{"compound": "Mg2NTe", "space_group": "P63/mmc", "method": "r2SCAN meta-GGA", "enthalpy of formation [eV atom⁻¹]": -0.73}
{"compound": "Sr3LaTi4N8", "space_group": "P21/m", "method": "r2SCAN+DMFT at 600 K with no U on the anions, paramagnetic, from the conductivity under 0.5 eV", "plasma energy from the DMFT conductivity integrated up to 0.5 eV [eV]": 2.38}
{"compound": "cubic ZrZn₃", "space_group": "Pm3̄m", "method": "DFT (PBEsol)", "cell volume per atom [Å^3/atom]": 16.0}
{"compound": "HfZrAl6", "space_group": "P4/mmm", "method": "DFT (PBEsol)", "enthalpy of formation [eV atom⁻¹]": -0.44}